amorphous InGaZnO4, Ga atom (neighbours O at 1.82, 1.83, 1.98, 1.98 and 2.15 Å; nearest metal In at 3.03 Å; 2.52 Å from the defect) at interstitial H (charge +1; as a hydroxyl; nearest metals Ga at 2.5 Å, In at 2.7 Å, In at 2.8 Å, Ga at 3.1 Å and In at 3.1 Å)
functional: r²SCAN
remark: not checked against measurements; a learned potential made the glass; without the cell's charged background, about 0.2 eV higher per unit of positive charge; with the core hole its sign may differ
Ga 1s binding energy shift in the initial-state approximation, relative to the Ga mean in the pristine film: 0.19 eV
initial-state Ga 1s core-level binding energy shift relative to the same atom in the defect-free structure: 0.36 eV

amorphous 2:3:1 indium-gallium-zinc oxide, Ga atom (bonded to 5 O; 3.43 Å from the defect) at an O vacancy (charge +2; the missing O was bonded to 1 In and 2 Ga; nearest metals Ga at 2.2 Å, In at 2.3 Å, Ga at 2.4 Å, Ga at 3.4 Å and Zn at 3.5 Å)
functional: r²SCAN
remark: not checked against measurements; a learned potential made the glass; without the cell's charged background, about 0.2 eV higher per unit of positive charge; with the core hole its sign may differ
Ga 1s binding energy shift in the initial-state approximation, relative to the Ga mean in the pristine film: -0.07 eV
initial-state Ga 1s core-level binding energy shift relative to the same atom in the defect-free structure: 0.27 eV

amorphous 1:2:1 indium-gallium-zinc oxide, Ga atom (bonded to 5 O; 3.15 Å from the defect) at an O vacancy holding one H (charge -1; as H on metal; the missing O was bonded to 3 Ga; nearest metals Ga at 1.4 Å, Zn at 2.0 Å, Ga at 2.3 Å, Zn at 3.0 Å and Ga at 3.2 Å)
functional: r²SCAN
remark: not checked against measurements; a learned potential made the glass; metals trap two of the electrons, and in HSE06 such forms are almost never as stable as charge +1; without the cell's charged background, about 0.2 eV higher per unit of positive charge; with the core hole its sign may differ
Ga 1s binding energy shift in the initial-state approximation, relative to the Ga mean in the pristine film: -0.30 eV
initial-state Ga 1s core-level binding energy shift relative to the same atom in the defect-free structure: -0.10 eV

amorphous 10:1:1 indium-gallium-zinc oxide, Ga atom (bonded to 4 O; to 5 O without the defect; 2.35 Å from the defect) at an O vacancy holding two H (charge +2; as one H on metal and a hydroxyl; the missing O was bonded to 2 In, 1 Ga and 1 Zn; nearest metals In at 2.1 Å, Zn at 2.2 Å, In at 2.2 Å, Ga at 2.4 Å and Ga at 3.7 Å)
functional: r²SCAN
remark: not checked against measurements; a learned potential made the glass; without the cell's charged background, about 0.2 eV higher per unit of positive charge; with the core hole its sign may differ
Ga 1s binding energy shift in the initial-state approximation, relative to the Ga mean in the pristine film: 0.19 eV
initial-state Ga 1s core-level binding energy shift relative to the same atom in the defect-free structure: 0.31 eV

amorphous In-Ga-Zn oxide (In:Ga:Zn = 2:2:1), Ga atom (bonded to 5 O; 3.82 Å from the defect) at interstitial H (charge -1; as H on metal; nearest metals Zn at 1.6 Å, In at 1.9 Å, In at 3.0 Å, Zn at 3.3 Å and Zn at 3.3 Å)
functional: r²SCAN
remark: not checked against measurements; a learned potential made the glass; usually not the lowest form at this charge; includes a lasting rearrangement of the glass; without the cell's charged background, about 0.2 eV higher per unit of positive charge; with the core hole its sign may differ
Ga 1s binding energy shift in the initial-state approximation, relative to the Ga mean in the pristine film: 0.30 eV
initial-state Ga 1s core-level binding energy shift relative to the same atom in the defect-free structure: 0.14 eV

amorphous Ga-Zn oxide (Ga:Zn = 5:1), Ga atom (bonded to 4 O; 3.76 Å from the defect) at an O vacancy holding one H (charge -1; as H on metal; the missing O was bonded to 3 Ga; nearest metals Ga at 1.6 Å, Ga at 1.8 Å, Ga at 2.1 Å, Ga at 3.4 Å and Ga at 3.4 Å)
functional: r²SCAN
remark: not checked against measurements; a learned potential made the glass; metals trap two of the electrons, and in HSE06 such forms are almost never as stable as charge +1; without the cell's charged background, about 0.2 eV higher per unit of positive charge; with the core hole its sign may differ
Ga 1s binding energy shift in the initial-state approximation, relative to the Ga mean in the pristine film: 0.13 eV
initial-state Ga 1s core-level binding energy shift relative to the same atom in the defect-free structure: -0.24 eV

In-Ga-O in the amorphous phase (In:Ga at. ratio 3:1), Ga atom (bonded to 5 O; 3.76 Å from the defect) at interstitial H (charge +1; as a hydroxyl; nearest metals In at 2.8 Å, Ga at 2.9 Å, In at 2.9 Å, In at 3.1 Å and In at 3.1 Å)
functional: r²SCAN
remark: not checked against measurements; a learned potential made the glass; includes a lasting rearrangement of the glass; without the cell's charged background, about 0.2 eV higher per unit of positive charge; with the core hole its sign may differ
Ga 1s binding energy shift in the initial-state approximation, relative to the Ga mean in the pristine film: -0.24 eV
initial-state Ga 1s core-level binding energy shift relative to the same atom in the defect-free structure: -0.04 eV

amorphous 4:2:3 indium-gallium-zinc oxide, Ga atom (bonded to 4 O; 3.61 Å from the defect) at interstitial H (charge -1; as H on metal; nearest metals Zn at 1.7 Å, In at 2.0 Å, Zn at 2.4 Å, Ga at 3.2 Å and In at 3.2 Å)
functional: r²SCAN
remark: not checked against measurements; a learned potential made the glass; usually not the lowest form at this charge; without the cell's charged background, about 0.2 eV higher per unit of positive charge; with the core hole its sign may differ
Ga 1s binding energy shift in the initial-state approximation, relative to the Ga mean in the pristine film: -0.08 eV
initial-state Ga 1s core-level binding energy shift relative to the same atom in the defect-free structure: -0.13 eV

Ga-Zn-O in the amorphous phase (Ga:Zn at. ratio 1:1), Ga atom (bonded to 5 O; 3.24 Å from the defect) at interstitial H (charge -1; as a hydroxyl; nearest metals Ga at 2.4 Å, Zn at 2.4 Å, Zn at 2.7 Å, Zn at 3.1 Å and Zn at 3.2 Å)
functional: r²SCAN
remark: not checked against measurements; a learned potential made the glass; metals trap two of the electrons, and in HSE06 such forms are almost never as stable as charge +1; includes a lasting rearrangement of the glass; without the cell's charged background, about 0.2 eV higher per unit of positive charge; with the core hole its sign may differ
Ga 1s binding energy shift in the initial-state approximation, relative to the Ga mean in the pristine film: -0.07 eV
initial-state Ga 1s core-level binding energy shift relative to the same atom in the defect-free structure: -0.21 eV

amorphous 1:3:2 indium-gallium-zinc oxide, Ga atom (bonded to 4 O; 3.80 Å from the defect) at interstitial H (charge -1; as a hydroxyl; nearest metals Ga at 2.4 Å, Zn at 2.6 Å, In at 2.9 Å, Zn at 3.0 Å and Zn at 3.0 Å)
functional: r²SCAN
remark: not checked against measurements; a learned potential made the glass; metals trap two of the electrons, and in HSE06 such forms are almost never as stable as charge +1; includes a lasting rearrangement of the glass; without the cell's charged background, about 0.2 eV higher per unit of positive charge; with the core hole its sign may differ
Ga 1s binding energy shift in the initial-state approximation, relative to the Ga mean in the pristine film: 0.36 eV
initial-state Ga 1s core-level binding energy shift relative to the same atom in the defect-free structure: 0.07 eV

amorphous In-Ga-Zn oxide (In:Ga:Zn = 1:4:1), Ga atom (bonded to 4 O; 3.39 Å from the defect) at an O vacancy holding one H (charge -1; as H on metal; the missing O was bonded to 3 Ga; nearest metals Ga at 1.8 Å, Ga at 2.0 Å, Ga at 2.3 Å, In at 2.8 Å and Ga at 2.9 Å)
functional: r²SCAN
remark: not checked against measurements; a learned potential made the glass; metals trap two of the electrons, and in HSE06 such forms are almost never as stable as charge +1; includes a lasting rearrangement of the glass; without the cell's charged background, about 0.2 eV higher per unit of positive charge; with the core hole its sign may differ
Ga 1s binding energy shift in the initial-state approximation, relative to the Ga mean in the pristine film: -0.07 eV
initial-state Ga 1s core-level binding energy shift relative to the same atom in the defect-free structure: -0.02 eV

In-Ga-O in the amorphous phase (In:Ga at. ratio 1:5), Ga atom (bonded to 5 O; 3.03 Å from the defect) at interstitial H (charge -1; as H on metal; nearest metals Ga at 1.6 Å, In at 2.5 Å, Ga at 3.0 Å, Ga at 3.2 Å and Ga at 3.5 Å)
functional: r²SCAN
remark: not checked against measurements; a learned potential made the glass; usually not the lowest form at this charge; without the cell's charged background, about 0.2 eV higher per unit of positive charge; with the core hole its sign may differ
Ga 1s binding energy shift in the initial-state approximation, relative to the Ga mean in the pristine film: -0.15 eV
initial-state Ga 1s core-level binding energy shift relative to the same atom in the defect-free structure: -0.17 eV

amorphous 1:1:2 indium-gallium-zinc oxide, Ga atom (bonded to 4 O; 3.25 Å from the defect) at an O vacancy (charge 0; the missing O was bonded to 1 Ga and 2 Zn; nearest metals Ga at 1.5 Å, Zn at 1.6 Å, Zn at 1.7 Å, Zn at 3.2 Å and Ga at 3.3 Å)
functional: r²SCAN
remark: not checked against measurements; a learned potential made the glass; with the core hole its sign may differ
Ga 1s binding energy shift in the initial-state approximation, relative to the Ga mean in the pristine film: -0.14 eV
initial-state Ga 1s core-level binding energy shift relative to the same atom in the defect-free structure: -0.07 eV

amorphous In-Ga oxide (In:Ga = 2:1), Ga atom (bonded to 5 O; 3.97 Å from the defect) at interstitial H (charge -1; as a hydroxyl; nearest metals Ga at 2.4 Å, In at 2.6 Å, In at 2.6 Å, Ga at 2.8 Å and In at 2.9 Å)
functional: r²SCAN
remark: not checked against measurements; a learned potential made the glass; metals trap two of the electrons, and in HSE06 such forms are almost never as stable as charge +1; without the cell's charged background, about 0.2 eV higher per unit of positive charge; with the core hole its sign may differ
Ga 1s binding energy shift in the initial-state approximation, relative to the Ga mean in the pristine film: 0.26 eV
initial-state Ga 1s core-level binding energy shift relative to the same atom in the defect-free structure: 0.02 eV

amorphous Ga2O3, Ga atom (bonded to 4 O; 2.59 Å from the defect) at an O vacancy (charge 0; the missing O was bonded to 3 Ga; nearest metals Ga at 1.1 Å, Ga at 1.7 Å, Ga at 2.6 Å, Ga at 3.1 Å and Ga at 3.5 Å)
functional: r²SCAN
remark: not checked against measurements; a learned potential made the glass; with the core hole its sign may differ
Ga 1s binding energy shift in the initial-state approximation, relative to the Ga mean in the pristine film: 0.65 eV
initial-state Ga 1s core-level binding energy shift relative to the same atom in the defect-free structure: 0.46 eV

amorphous 2:1:3 indium-gallium-zinc oxide, Ga atom (neighbours O at 1.83, 1.84, 1.86 and 1.87 Å; nearest metal Zn at 2.84 Å), defect-free quenched configuration #2
functional: r²SCAN
remark: not checked against measurements; a learned potential made the glass
Ga 1s binding energy shift in the initial-state approximation, relative to the Ga mean in the pristine film: 0.15 eV